Formula, Symmetry, Functional, Result
Pb3CdSSe3, Cm, PBEsol, vt (polycrystal) 1.753 km s⁻¹; Debye temperature ΘD from the average sound velocity 196.8 K
ordered Mg0.4Zn0.6O, Imm2, MACE-MPA-0 (machine-learned potential), bulk modulus B0 125 GPa